According to PET-MAD, by classical dynamics, Be3N9Ta2Ti5 (R3m, No. 160) (element: N, temperature: 1200, vacancies: 2) (remark: an upper limit) has a log10 of N's tracer diffusion coefficient (or its upper limit) at 1200 K with 2% of its sites empty, in dynamics under a universal potential of -8.17 cm²/s.